First-principles data

| compound | symmetry | system | theory | remark | result |
|---|---|---|---|---|---|
| wurtzite AlN with 16.7% Ca and 16.7% Si on the cation sublattice | - | (0001) growth plane, +2% biaxial strain, disorder represented by a single quasi-random Al₃₂Ca₈Si₈N₄₈ supercell | DFT (r2SCAN) | the same calculation in r2SCAN+rVV10 missed its lab check | electromechanical coupling coefficient k_t² 7.0 % |
| baddeleyite-type hafnium(IV) oxide | - | Zr–H defect pair (Zr_Hf–Hᵢ), μ_tot(q = 0) = 1 μB, μ_tot(q = -1) = 0 μB, q = -1 in a metastable atomic configuration | DD-r2SCAN | one charge is never the lowest (negative U); a lower electronic state was found; such values missed their lab check | Franck-Condon photoionization energy for electron release from charge -1 1.32 eV |
| reaction Ni(CH₂CHCH₂)₂(g) + 6 SiH₂I₂(g) → NiSi₂(s) + 4 SiHI₃(g) + 2 CH₃CHCH₂(g) + 3 H₂(g) | - | - | ωB97M(2) with measured sublimation enthalpies and rev-vdW-DF2's formation energy of the solid | the same calculation in ωB97M-V missed its lab check | reaction enthalpy at 298 K -1.93 eV |
| polar orthorhombic (Pca21) ZrO2 with Al on 3.12% of the cation sites, Sc on 3.12% of the cation sites and compensating vacancies on 1.56% of the O sites | - | stress-free, one quasi-random Zr30AlScO63 cell, uniform polarization reversal with oxygen crossing the cation planes, through Pbcm | r2SCAN+rVV10 | not checked against measurements | energy barrier to polarisation reversal, ΔE_b 116.7 meV per formula unit; energy of the polarization-reversed state with respect to the starting state, for a fixed dopant arrangement 2.5 meV per formula unit; P_s along c (ΔP/2) 68.3 μC/cm² |
| SiO₂ on Si(001), model 3 | - | Si dangling bond (backed by three Si, a centre of the Pb family) with added H near the interface, in the silicon, 0.9 Å away from interface 1 | DFT (r2SCAN) | one site in one model; this method missed its lab check | equilibrium Si-H bond length, charge state 0 1.490 Å; harmonic-approximation Si-H stretch wavenumber ν̃ at q = 0 2180 1/cm; anharmonic Si–H stretching frequency, charge state 0 2113 1/cm; harmonic Si-D stretch wavenumber at charge state 0 1568 1/cm; anharmonic ν(Si-D), q = 0 1533 1/cm |
| tetragonal Ta₃B₂ | P4/mbm, No. 127 | orientation-averaged, single crystal, diffuse surface scattering (p = 0) | RPBE + a Boltzmann size-effect model | not checked against measurements; its bulk resistivity comes from a calculation that missed its lab check | ρ_film (5 nm, 295 K) 25.2 μΩ-cm; ρ_film (10 nm, 295 K) 18.1 μΩ-cm; ρ_film (20 nm, 295 K) 14.2 μΩ-cm; ρ_film (50 nm, 295 K) 11.8 μΩ-cm |
| 2×1-reconstructed Ge(001), otherwise H-terminated | - | reaction B2H6(g) → BH3* + BH3(g) (dissociative adsorption; one BH3 stays on the Ge atom) at the two atoms of one dimer (bare Ge and bare Si), lateral cell area of 2.56 nm² | rev-vdW-DF2//r2SCAN+rVV10 | not checked against measurements | adsorption energy prior to reaction, negative for binding -0.26 eV; reaction energy from separated reactants to separated products 0.45 eV |
| gaseous AlH3(NMe3)⁺ | - | doublet, cation of: trihydrido(trimethylamine)aluminium | ωB97X-D3(BJ) | - | Hirshfeld charge on Al 0.54 e; least positive Hirshfeld partial charge on a single terminal hydrogen at the aluminum center -0.11 e; maximum Hirshfeld charge among terminal H ligands on the Al center 0.00 e; Hirshfeld charge on the trimethylamine ligand 0.56 e; Hirshfeld spin density on Al 0.32; minimum Hirshfeld spin population ρ_s among H atoms bonded only to the central Al 0.00 |
| gas-phase reaction GaF3(NMe3) → GaF3 + NMe3 | - | - | ωB97M(2)//PBE0-D3(BJ) | this method missed its lab check | bond dissociation enthalpy (BDE) at 298 K 184.5 kJ mol⁻¹ |
| bare Mo(110) | - | iodoethane adsorbed, 1.12 nm² cell | transition-state theory on r2SCAN+rVV10 | - | molecular desorption activation energy from the local Arrhenius slope at 250 °C 1.48 eV; lg(A/s⁻¹) for desorption of the undissociated molecule, T = 250 °C 16.2; log10 k_des (k_des in s⁻¹) for desorption of the intact molecule at 150 °C -1.4; log10 k_des (k_des in s⁻¹) for desorption of the intact molecule at 250 °C 2.0; log10 k_des (k_des in s⁻¹) for desorption of the intact molecule at 350 °C 4.3; log10 k_des (k_des in s⁻¹) for desorption of the intact molecule at 450 °C 5.9 |
| wurtzite zinc monoxide | P6₃mc, No. 186 | Sb on the Zn site (SbZn) | r2SCAN with HSE06 band edges | such peaks were too low in GaN | luminescence peak if a centre of charge +1 captures a hole radiatively 0.68 eV |
| amorphous InZnO_x (In/Zn = 5/1) | - | In atom (bonded to 6 O at 2.15 to 2.27 Å), non-defective cell, melt-quench realization 2 | HSE06 on r2SCAN geometries | such values missed their lab check, which had only other elements; a learned potential made the glass | ¹¹⁵In NMR quadrupolar coupling parameter C_Q 148 MHz |
| polar orthorhombic (Pca21) ZrO₂ with Y on 3.12% of the cation sites and V on 3.12% of the cation sites | - | no applied stress, one SQS realization with cell contents Zr₃₀YVO₆₄ | r2SCAN+rVV10 | not checked against measurements | a-axis lattice constant 5.293 Å; b-axis length 5.062 Å; c 5.088 Å |
| bare TiN(100) | - | (benzene)(1,3-cyclohexadiene)ruthenium adsorbed, 1.16 nm² cell, gas at 10 Pa | transition-state theory on r2SCAN+rVV10 | not checked against measurements; the adsorbed molecule has a nearly broken bond | log10 of the equilibrium fractional coverage by the intact molecule at 250 °C, ignoring reactions -3.4 |
| reaction Si(SiH₃)F₂-SiH₃ + H₂F₃⁻ (Si-Si cleavage, aqueous, Si cluster model) | - | 3 extra explicit H2O, [etchant] = 1 M, associative pathway | LC-ωPBE-D3(BJ)/SMD//B3LYP-D4 | this method missed its lab check; rough, as its top isn't a saddle | free energy of activation ΔG_act (25 °C, max. rise from reactants or any prior minimum) 86.4 kJ mol⁻¹; common logarithm of the transition-state theory (TST) rate per bond per second in 1 molar etchant at 25 °C -2.3 |
| Mo(CO) adsorbed on Si-terminated hexagonal MoSi2(10-11) | - | - | rev-vdW-DF2 | this method missed its lab check | E_form using solid Mo and CH₄, H₂O and H₂ gases as references 2.18 eV |
| TaNI₂(ads) → TaNI(ads) + I(ads) on ε-TaN(10-11) (N termination) | - | - | harmonic transition-state theory on optB88-vdW//rev-vdW-DF2 | the same calculation in rev-vdW-DF2 missed its lab check on barriers; an earlier saddle may be higher | log10 of the forward rate constant in s⁻¹ at 200 °C 11.1; log10 of the forward rate constant in s⁻¹ at 300 °C 11.2; log10 of the forward rate constant in s⁻¹ at 400 °C 11.4; log10 of the backward rate constant in site⁻¹ s⁻¹ at 300 °C and unit coverages 10.7 |
| the gas-phase reaction Mo(PhEt)2 → Mo(PhEt) + PhEt | - | PhEt: ethylbenzene | a collision-limit estimate on ωB97M(2)//PBE0-D3(BJ) | not checked against measurements | upper bound on log10(k∞/s⁻¹) at 200 °C -22.2; upper bound on log10(k∞/s⁻¹) at 300 °C -14.7; upper bound on log10(k∞/s⁻¹) at 400 °C -9.4 |
| VSi2 | P6222 | free-standing 0.79 nm diameter [2-1-10] nanowire, 18 atoms per repeat, as V6Si12 | RPBE on rescaled r2SCAN geometries | partly reconstructed from the ideal cut; functionals differ widely on its moments | DOS at E_F 0.474 states/(eV atom) |
| gas-phase reaction BEt3 → BHEt2 + C2H4 | - | - | ωB97M(2)//ωB97M-V | the same calculation in ωB97M-V missed its lab check | single-step barrier height in enthalpy at 298 K 142.0 kJ mol⁻¹ |
| amorphous InGaZnO4 (cooled at 3 K/ps) | - | Zn atom (bonded to 4 O; 3.79 Å from the defect) at an O vacancy holding one H (charge -1; as H on metal; the missing O was bonded to 3 Ga; nearest metals Ga at 1.9 Å, Ga at 2.4 Å, Ga at 2.5 Å, Ga at 2.7 Å and Zn at 3.4 Å) | LAK on r2SCAN geometries | such values missed their lab check; a learned potential made the glass; it may ionize in a larger cell; metals trap two of the electrons, and in HSE06 such forms are almost never as stable as charge +1; the sign means little, as η is near 1 | C_Q (e²qQ/h) of ⁶⁷Zn -13.7 MHz |
| a 6-atom W cluster on monolayer MoSe2 | - | unreacted with the surface | rev-vdW-DF2 | the same calculation in r2SCAN+rVV10 missed its lab check | energy of the heaped or upright form less the flat-lying form -2.78 eV |
| gas-phase reaction MoO2Br2 + Si(OH)(NH2)3 → MoO(OSi(NH2)3)(OH)Br2 | - | second reactant: a molecular model of a silanol on nitride; surface modeled: silicon nitride | transition-state theory with Eckart tunneling on PW6B95-D3(BJ)//ωB97X-D3(BJ) | not checked against measurements; another of the model's groups binds in the highest saddle, which may lie too low; part of the path wasn't followed, so the barrier may be higher | log₁₀ of the second-order rate constant (cm³ molecule⁻¹ s⁻¹) in the infinite-pressure limit at 100 °C -18.7; log₁₀ of the second-order rate constant (cm³ molecule⁻¹ s⁻¹) in the infinite-pressure limit at 200 °C -18.4; log₁₀ of the second-order rate constant (cm³ molecule⁻¹ s⁻¹) in the infinite-pressure limit at 300 °C -18.2; log₁₀ of the second-order rate constant (cm³ molecule⁻¹ s⁻¹) in the infinite-pressure limit at 400 °C -18.0 |
| wurtzite-type AlN with indium substituted on 33.3% of the cation sites | - | (0001) film, ε_xx = ε_yy = -3%, single SQS cell (Al₃₂In₁₆N₄₈), single ferroelectric domain | DFT (PBEsol) | not checked against measurements | piezoelectric stress coefficient e33 0.86 C m⁻²; piezoelectric stress coefficient e31 -0.79 C m⁻²; piezoelectric stress coefficient e15 -0.59 C m⁻²; piezoelectric stress constant e31,f of a clamped thin film -1.03 C m⁻² |
| the reaction HCN* → CN* + H* on Si-terminated TaSi2(10-12) | - | - | RPBE//rev-vdW-DF2 | not checked against measurements; the surface itself rearranges | reaction energy E_rxn, non-interacting separate adsorbates 0.42 eV |
| H-terminated Ge(100)-(2×1) with one H per dimer atom | - | reaction Ge-H* + SiMe3(NMe2) → Ge-SiMe3* + HNMe2 (ligand exchange on a hydrogen-ended surface), lateral cell area of 1.28 nm² | HSE06-D3(BJ)//r2SCAN+rVV10 | not checked against measurements | energy barrier measured from the adsorbed state 0.78 eV; transition state energy with respect to the isolated reactants 0.19 eV; energy barrier of the reverse surface reaction, from adsorbed products 0.88 eV; overall activation energy, largest rise from any state to a later one, with desorption included 0.78 eV |
| gas-phase dissociation Ir(EtCp)(cod)⁻ → Ir(cod)⁻ + EtCp | - | cod: 1,5-cyclooctadiene | ωB97M-V//ωB97X-D3(BJ) | not checked against measurements; the ion is at best metastable | dissociation energy at 0 K 3.95 eV |
| free-standing (011) slab of polar orthorhombic (Pca21) ZrO₂ with 8 cation layers | - | spontaneous polarization along c, positive termination takes up 1 NH₂⁻ and negative termination 1 H⁺, both per 38 Å² | r2SCAN+rVV10 | the same calculation in HSE06 missed its lab check; sensitive to the arrangement of H; the k-mesh can miss a band edge | depth of the bulk valence band maximum below the vacuum level of the positive polar face 6.97 eV; IP (bulk VBM, P⁻ surface) 6.12 eV |
| alpha-quartz silicon(IV) oxide | - | Cu on the Si site (CuSi), total spin moment of 2 μB in the -1 charge state and 1 μB in the -2 charge state | hybrid DFT (HSE06) | such energies were too low in their lab check | vertical emission energy for recombination of a conduction band electron with the defect in charge state -1 2.39 eV; Franck-Condon photoionization energy for electron release from charge -2 4.49 eV; vertical transition energy for radiative hole capture, initial charge state -2 3.33 eV; E_abs for hole photoemission to the valence band from q = -1 (vertical) 5.43 eV |
| AlN in non-crystalline form | - | reaction Al-N + H2O → Al-OH + H-N of one molecule with one Al-N bond, a single typical 1.87 Å bond between the attacked Al (bound to 4 N) and the leaving N (bound to 3 Al, angles to the bond 110° and 114°) | PBE0-D3(BJ) on r2SCAN+rVV10 geometries | a learned potential made the glass | theoretical band gap at Γ of the host cell before the molecule is added 4.45 eV |
| clean Cu(111) surface | - | reaction RuO4 → RuO4* (between the inhibitors) at a full inhibitor layer of butylphosphonic acid (bound by BuPO3H2 → PC4H10O3* + ½ H2; 5.4 per nm²), less one molecule per cell,, slab cell with a surface area of 1.48 nm² | optB88-vdW//r2SCAN+rVV10 | not checked against measurements; the inhibitors move aside, over an unknown barrier; the reference layer relaxed to a lower form | ΔE_rxn (separated reactants → adsorbed products) -1.14 eV |
| tetragonal (P42/nmc) ZrO2 with Si on 6.25% of the cation sites | - | clamped to the polar phase's (001) plane at -3% biaxial strain, in its own lowest orientation, one quasi-random Zr30Si2O64 cell | r2SCAN+rVV10 | the tetragonal cell is distorted, and is tetragonal only on average | mean net Bader charge of Si 3.32 e; mean net Bader charge of Zr 2.69 e; mean net Bader charge of O -1.36 e |